Ca3NiMnO6 (R-3c) (-3.6% biaxial strain in the (11-20) plane) was studied in GGA-PBEsol (remark: not the ground state), where its volume equals 10.7 Å³/atom.
Within MS2, ScAg3As2O8 (C2/m) (+1.6% biaxial strain in the (100) plane) is found to have a computed smallest direct gap of 1.274 eV.
Within r²SCAN, Ca2CrNbO6 (C2/m) is found to have a net magnetic moment of 0.30 μB/atom.
Within HSE, VRe₇ (P4/mmm, No. 123) is found to have a volume of 14.4 Å³/atom.
Within GGA-PBEsol, Al5N3As2 (R3m) is found to have a formation energy of -0.73 eV/atom.
LiLaNiSi (F-43m) was studied in B3LYP, where its computed band gap equals 1.16 eV.
AlNi₂Cu₅ (C2/m, No. 12) (at 20 GPa) was studied in PET-OMAD-S (machine-learned potential), where its volume equals 10.3 Å³/atom.
Within SevenNet-l3i5 (machine-learned potential), W4Ni (I4/m) is found to have an elastic constant C44 of 100.5 GPa, a Poisson's ratio (Hill average) of 0.375, a longitudinal speed of sound in a polycrystal of 4.554 km/s, a transverse speed of sound in a polycrystal of 2.035 km/s and an elastic Debye temperature of 274.4 K.
Within HSE, Ca₂CdPBi (Cmc2₁, No. 36) is found to have an onset of strong absorption (10 per μm) of 2.080 eV, a reflectance at 589 nm of 38.90 %, a refractive index at 589 nm of 4.255, an extinction coefficient at 589 nm of 0.493, a refractive index at 193 nm of 1.110 and an extinction coefficient at 193 nm of 2.059.
Within r2SCAN+SOC, YPt₂Ni (P4/mmm, No. 123) is found to have a net magnetic moment of 0.12 μB/atom.
α-cristobalite germanium(IV) oxide (ε_biax = +2.4% in the (100) plane, all other strains zero) was studied in HSE, where its computed band gap equals 5.52 eV. Measurements on unstrained GeO2 (rutile, P42/mnm) find a band gap of 4.6 eV.
ordered Si₀.₃₇₅Ge₀.₆₂₅O₂ (P1, No. 1) (at 1.5 GPa) was studied in GGA-PBEsol, where its volume equals 12.4 Å³/atom.
K2PbF2I4 (I4/mmm) was studied in SevenNet-l3i5 (machine-learned potential), where its volume equals 35.9 Å³/atom.
KBaBi (P6̄2m, No. 189) was studied in r²SCAN, where its hole mass (harmonic mean over directions) equals 0.288 m_e, its shear modulus (Hill average) equals 12.73 GPa, its Young's modulus (Hill average) equals 31.93 GPa, its elastic constant C11 equals 36.63 GPa and its elastic constant C12 equals 14.29 GPa.
Within GGA-PBEsol, Ti₃CrC₄ (R3̄m, No. 166) is found to have a formation energy of -0.68 eV/atom.
Within PET-MAD-S 1.6 (machine-learned potential), InAlWO6 (P-31c) is found to have a shear modulus (Hill average) of 84.95 GPa, a Young's modulus (Hill average) of 220.4 GPa, an elastic constant C11 of 355.2 GPa, an elastic constant C12 of 146.7 GPa, an elastic constant C13 of 114.5 GPa and an elastic constant C33 of 223.3 GPa.
Within GGA-PBEsol, Ti₅W₄Al (P4/mmm, No. 123) is found to have a density of states within about 0.2 eV of the Fermi level of 1.215 states/eV per atom, a shear modulus (Hill average) of 51.20 GPa, a Young's modulus (Hill average) of 140.2 GPa, an elastic constant C11 of 242.5 GPa, an elastic constant C12 of 155.5 GPa and an elastic constant C13 of 142.8 GPa.
Within BEEF-vdW, ScPd₂Ni (P4/mmm, No. 123) (ferromagnetic) (remark: doubtful: it includes the strain energy of another functional's geometry) is found to have a formation energy of -0.64 eV/atom.
Within GGA-PBEsol, ordered In₀.₁₂₅Ga₀.₆₂₅Al₀.₂₅P₀.₂₅As₀.₇₅ (Fmm2, No. 42) (-1.5% equibiaxial strain in (001)) is found to have a volume of 22.3 Å³/atom.
Co₅Fe₃ (Cmmm, No. 65) was studied in GGA-PBEsol (remark: doubtful), where its density equals 8.863 g/cm³, its mean distance to the nearest neighbour equals 2.398 Å and its mean distance from the Co site to its 12 nearest neighbours equals 2.530 Å.
Within optPBE-vdW, elemental sulfur (S) (I4/mmm, No. 139) is found to have a computed band gap of 0.00 eV. Experimentally, S (Fddd) has a band gap of 2.5 eV.
antifluorite Mg2Ge (Fm-3m) was studied in SCAN, where its onset of strong absorption (10 per μm) equals 2.130 eV, its reflectance at 589 nm equals 47.44 %, its refractive index at 589 nm equals 5.400, its extinction coefficient at 589 nm equals 0.372, its refractive index at 193 nm equals 0.561 and its extinction coefficient at 193 nm equals 2.222. In experiments on it, the refractive index is 3.73.
Within rVV10, Pd₂TeSeO₆ (Cm, No. 8) (uniaxial strain ∥ [010]: +1%) is found to have a lattice constant a of 8.045 Å, a lattice constant b of 7.187 Å, a lattice constant c of 6.471 Å, a density of 5.642 g/cm³, a mean distance to the nearest neighbour of 1.883 Å and a shortest distance from Se to its first shell of neighbours of 1.738 Å.
La₂Co₂PbGe₃Si₂ (Cm, No. 8) was studied in MACE-MPA-0 (machine-learned potential), where its bulk modulus equals 89 GPa.